DFT results

r2SCAN ΔSCF on r2SCAN+rVV10 geometries gives a surface Al atom (bonded to 3 O, and to C of the adsorbate; 0.4 Å above the adsorbate-free surface's top heavy atom) beside intact adsorbed ZnEt2 on clean α-Al2O3(0001) surface (coverage 0.73 per nm²) (remark: its lab check passed, but had no case like this; at best metastable, as a reacted form is lower) an Al 2p3/2 binding energy shift relative to the substrate peak of -0.11 eV, an Al 2p3/2 XPS shift due to initial-state effects, measured from the substrate's own peak of -0.29 eV and an Al 2p3/2 XPS shift due to final-state effects, measured from the substrate's own peak of 0.18 eV.